First-principles data

PBEsol+D3(BJ) run on SC16 GaAs (Pa-3) finished: total energy with respect to the NiAs structure type = -139.7 meV/atom